{"compound": "β-Si3N4(0001) with 6.0 NH2 and 6.0 NH per nm²", "system": "Hf atom (bonded to 4 F, and to N of the surface) of intact adsorbed HfF4, coverage 0.67 per nm²", "method": "PBEsol ΔSCF on r²SCAN+rVV10 geometries", "remark": "its lab check passed, but had no case like this; its calibration, in a metal, may not carry over; less sure, as electrons probably drifted into a level that the hole pulls down; less sure for a transition metal in a compound", "binding energy E_b of the hafnium 4f7/2 level with respect to the vacuum level of the surface without adsorbates (calibrated to one measured line) [eV]": 21.21}